## MgO (Fm-3m), interstitial Fe, charge +2, 4 unpaired electrons
HSE results
distance from Fe to O (the 2 nearest O): 1.80 Å
stretching force constant between Fe and O (the 2 nearest O): 20.1 eV/Å²
distance from Fe to O (the 3rd to 4th nearest O): 2.03 Å
stretching force constant between Fe and O (the 3rd to 4th nearest O): 7.0 eV/Å²
distance from Fe to Mg (the 2 nearest Mg): 2.19 Å
stretching force constant between Fe and Mg (the 2 nearest Mg): 11.6 eV/Å²

## α-Al2O3 (R-3c, no. 167), Fe_Al center, defect charge +2, spin magnetic moment 3 μB
r²SCAN results
distance from Fe to O (the 3 nearest O): 1.81 Å
stretching force constant between Fe and O (the 3 nearest O): 11.2 eV/Å²
distance from Fe to O (the 4th to 6th nearest O): 1.92 Å
stretching force constant between Fe and O (the 4th to 6th nearest O): 5.7 eV/Å²

## ZnInGaO4 (R3m), Fe on Ga's site, ordered model, neutral, 5 unpaired electrons
HSE results
distance from Fe to O (the 3 nearest O): 1.93 Å
stretching force constant between Fe and O (the 3 nearest O): 7.5 eV/Å²
distance from Fe to O (the 4th to 5th nearest O): 2.00 Å
stretching force constant between Fe and O (the 4th to 5th nearest O): 4.2 eV/Å²